Computed values

Calculations on IrCrF6 (space group R-3) with r2SCAN+U yield an electron effective mass of 3.10 m₀.

With r2SCAN, we obtain for Os2CaBa3O9 (space group P-3m1) an electron effective mass of 1.80 m₀.

With r2SCAN+rVV10, we obtain for cinnabar (HgS) (space group P3221) an electron effective mass of 0.53 m₀. In experiments on HgS (zinc blende, F-43m), the electron mass is 0.05 m_e.

With r2SCAN, we obtain for natisite-type TiLi2SiO5 an electron effective mass of 3.10 m₀.

With r2SCAN, we obtain for Zr2Y2S7 (space group Imm2) an electron effective mass of 0.71 m₀.

With r2SCAN+U, we obtain for HfMnO3 (space group R-3) an electron effective mass of 0.50 m₀.

With r2SCAN+rVV10, we obtain for BaSn2Te3 (space group Pmc21) an electron effective mass of 0.27 m₀.

With r2SCAN+rVV10, we obtain for CdDyFrSe3 (space group Cmcm) an electron effective mass of 0.27 m₀.

Calculations on letovicite (N3H13S2O8) with r2SCAN+rVV10 yield an electron effective mass of 0.52 m₀.

Calculations on AsSe6IF6 (space group P2/c) with r2SCAN+rVV10 yield an electron effective mass of 1.20 m₀.

Calculations on CoLaBaO4 (space group P212121) with r2SCAN+U yield an electron effective mass of 19.00 m₀.

With r2SCAN+rVV10, we obtain for C15H15FN4O2S2 (space group P-1) an electron effective mass of 7.50 m₀.

With r2SCAN+U, we obtain for Cu2Fe3NbP6O24 (space group P1) an electron effective mass of 40.00 m₀.

Calculations on NpBa4S6 (space group R-3c) with r2SCAN+rVV10 yield an electron effective mass of 3.80 m₀.

With r2SCAN, we obtain for IrBaNaH6 (space group F-43m) an electron effective mass of 0.66 m₀.

With r2SCAN+rVV10, we obtain for C14H10CuN2O8 (space group P-1) an electron effective mass of 7.50 m₀.

With r2SCAN, we obtain for ZnCuBa2O4 (space group P4/mmm) an electron effective mass of 0.94 m₀.

Calculations on ReK2Br6 (space group C2/m) with r2SCAN+rVV10 yield an electron effective mass of 1.70 m₀.

With r2SCAN, we obtain for Bi2GdO4Br (space group P4/mmm) an electron effective mass of 0.28 m₀.

With r2SCAN+rVV10, we obtain for AcNd2K3Te6 (space group C2/m) an electron effective mass of 0.50 m₀.

With r2SCAN+rVV10, we obtain for C8H24Br2N4 (space group P21/c) an electron effective mass of 1.20 m₀.

Calculations on CdNaKO2 (space group C2/c) with r2SCAN yield an electron effective mass of 0.38 m₀.

Calculations on RhSrF6 (space group R-3) with r2SCAN yield an electron effective mass of 40.00 m₀.

Calculations on UKRb2S4 (space group P2/m) with r2SCAN+rVV10 yield an electron effective mass of 20.00 m₀.